Simulation summary

| crystal | symmetry | functional | real permittivity ε′ at 633 nm | imaginary part of the relative permittivity at 633 nm |
|---|---|---|---|---|
| La₂Rh₄AuAs₃ | No. 115 | DFT (r2SCAN) | 3.0 | 17 |
| WPd₂Au | No. 123 | DFT (r2SCAN) | -7.0 | 20 |
| Y4CSe3 | Cmmm | DFT (r2SCAN) | 3.2 | 5.0 |
| HfNiGa | No. 190 | DFT (r2SCAN) | 12 | 26 |
| Pd₂AgCd₃ | No. 123 | DFT (r2SCAN) | -10 | 5.9 |
| La₃Ni₇Ag₂ | No. 166 | DFT (r2SCAN) | -2.5 | 22 |
| Y₆InS₄ | No. 63 | DFT (r2SCAN) | -5.8 | 11 |
| SrScZn₄ | No. 191 | DFT (r2SCAN) | -4.6 | 15 |